Calculated properties

optB88-vdW run on orthorhombic WTiSi4(110) surface (F222), 6.1 Å thick (remark: doubtful: it includes the strain energy of another functional's geometry) finished: surface energy = 2.40 J/m2
LAK run on R8 Ge (R-3) finished: density of states within about 0.4 eV of the Fermi level = 0.063 states/eV per atom
PBEsol run on orthorhombic TiMgGeO5 (Amm2), Ag substituting for Mg (Ag_Mg) (site 2 of 2), substituted fraction x = 1/6 finished: lattice constant a = 9.970 Å, lattice constant b = 3.659 Å, lattice constant c = 9.856 Å, mean distance from the doped site to its 6 nearest neighbours = 2.269 Å, change in volume per atom = 1.668 %
PBE run on tetragonal Cu2CaSrO4 (I4/mmm) finished: lattice constant a = 5.547 Å, lattice constant c = 6.721 Å
r²SCAN run on SrNb3O6 (R3m) finished: density of states within about 0.4 eV of the Fermi level = 0.413 states/eV per atom
WC run on monoclinic silicon(IV) oxide (C2), neutral vacant Si site (Vac_Si) (site 1 of 3), 24-atom supercell, O-rich conditions (remark: doubtful: it includes the strain energy of another functional's geometry) finished: formation energy = 5.88 eV
r²SCAN run on monoclinic Al4GaInN6 (Cm) finished: lattice constant a = 16.64 Å, lattice constant b = 3.180 Å, lattice constant c = 5.146 Å
PBE+D3 run on CuPt-ordered GaInSb2(11-20) surface, 4.5 Å thick (remark: doubtful: it includes the strain energy of another functional's geometry) finished: surface energy = 0.44 J/m2
PBEsol run on monoclinic Ba2GeSe2TeS (Pm) finished: volume = 30.9 Å³/atom
r²SCAN run on monoclinic SnHfO4 (C2/m) finished: formation energy = -2.85 eV/atom
PBE run on orthorhombic SnGe3(100) surface (Pmn21), 4.2 Å slab, dangling bonds saturated with H finished: electron affinity = 2.92 eV
HSE06 run on rhombohedral LuCsS2 (R-3m) finished: calculated band gap = 2.94 eV